DFT results

When Ta3B4 in Immm, orthorhombic is calculated with DFT-PBE, the shear modulus is 210.7 GPa and the elastic modulus (E) is 511 GPa.